Compound, Case, Theory, dTS(C–H) of the bond cleaved in the reaction [Å], Lower limit of the transition-state imaginary frequency [cm^-1], Zero-point energy correction to the transition-state energy relative to the separated reactants [eV]
"W(110), with half a layer of O in threefold hollows (2×1)", "reaction SiMe3(NMe2) → C5H14NSi* + H* (by C-H scission, on the surface's metal atoms; SiMe3(NMe2) = (dimethylamino)trimethylsilane), 1.13 nm² cell", r2SCAN+rVV10, 2.06, 315, -0.12